DFT results

Formula & Space group & System & Functional & Remark & Defect–defect interaction energy (negative if attractive) [eV] \\
\hline
In2Ga5GeP2As6 & P1 & close pair & r2SCAN & doubtful: the reference from which the result counts may be unsound & -0.077 \\
Ti8PbO9 & R3m & far pair & HISS & doubtful: it includes the strain energy of another functional's geometry & -0.636 \\
Sr8Cu7Pd & Pmm2 & middle pair & r2SCAN+SOC & doubtful: it includes the strain energy of another functional's geometry & 0.098 \\
Zr$_7$TaAu$_2$C$_4$As$_2$ & Cm, #8 & far pair & WC & doubtful: it includes the strain energy of another functional's geometry & 0.001 \\
K8CaSe9 & Cm & far pair & r2SCAN & doubtful & -0.717 \\
Al12GeP7As2Sb2 & P1 & far pair & MS1 & doubtful: it includes the strain energy of another functional's geometry & -0.035 \\
Sn$_3$InGe$_{11}$C$_3$ & P1, #1 & middle pair & PBEsol & doubtful: the cells may differ in a second way, such as a distortion that only some of them made, so their differences needn't come from the stated change & -0.904 \\
Ti$_3$Sn$_6$S$_6$P$_2$Se$_{10}$ & P1, #1 & close pair & r2SCAN+D3(BJ) & doubtful: it includes the strain energy of another functional's geometry & 0.037 \\